Simulation summary

Crystal	Symmetry	Case	Functional	Remark	Result
Y₄AsP₂Se	P2/m	-	r2SCAN+SOC	-	average DOS within approximately ±0.4 eV of the Fermi level 0.224 states/eV per atom
FeCo₂Ni	R3m	(11-20) facet, 4.9-Å-thick slab	HSE06	doubtful: the run may have ended in a false, metastable or unconverged electronic or spin state	average DOS within approximately ±0.2 eV of the Fermi level 0.191 states/eV per atom; spin polarization P close to the Fermi level 50.65 %; maximum local spin moment 3.386 μ_B
Y5AgZn2	Fmmm	-	OFR2	-	average DOS within approximately ±0.4 eV of the Fermi level 1.145 states/eV per atom
BeHg₃Te₄	I-42m	(100) facet, 15.7-Å-thick slab	TASK	doubtful: the cells may differ in a second way, such as a distortion that only some of them made, so their differences needn't come from the stated change	electron affinity 3.8 eV
CaBi	P6₃/mmc	-	MACE-MPA-0 (machine-learned potential)	-	V/N 36 A^3/atom
Ni₂In₃	P-3m1	(11-20) facet, 4.4-Å-thick slab	r2SCAN+rVV10	doubtful	average DOS within approximately ±0.2 eV of the Fermi level 0.578 states/eV per atom
GaAl2AsSb2	P3m1	Zn substituting for Al (site 1 of 4), 1 in 16	HSE06	-	calculated largest E_g near the Fermi energy 0.585 eV; calculated gap between the highest occupied and lowest unoccupied levels 0.000 eV
ScNiPt₄	Cmmm	-	r2SCAN	-	V/N 16 A^3/atom
A15 trichromium silicide	-	Pd_{Cr} defect, 1 of 24 replaced	r2SCAN+rVV10	-	average DOS within approximately ±0.4 eV of the Fermi level 0.722 states/eV per atom
MnCr₂TaO₈	Cmmm	(100) facet, 9.5-Å-thick slab	r2SCAN+rVV10	not the ground state	average DOS within approximately ±0.2 eV of the Fermi level 0.260 states/eV per atom; spin polarization P close to the Fermi level 100 %; maximum local spin moment 3.453 μ_B
GST124	Cm	-	rev-vdW-DF2	-	V/N 32 A^3/atom
In₄Ga₄PSb₇	Pm	Pb_{Ga} defect (site 1 of 4), 1 of 8 replaced	HSE06	doubtful: it includes the strain energy of another functional's geometry	substitution energy E_sub 1.3 eV
Si5C	P-4m2	neutral Si vacancy (site 3 of 6), 48-atom cell	LDA	doubtful	average DOS within approximately ±0.4 eV of the Fermi level 0.142 states/eV per atom
Ta2CrFe3	R-3m	-	PBEsol+DMFT	-	maximum long-time d-shell magnetic moment in the paramagnetic phase 0.733 μ_B; highest instantaneous on-site magnetic moment of the d electrons 2.076 μ_B
Ti₂Rh₆B	Fm-3m	-	BLYP	-	average DOS within approximately ±0.2 eV of the Fermi level 0.604 states/eV per atom
LaY₂AlC	P2/m	Ba_{La} defect, 1 of 6 replaced	HSE06	-	average DOS within approximately ±0.4 eV of the Fermi level 0.412 states/eV per atom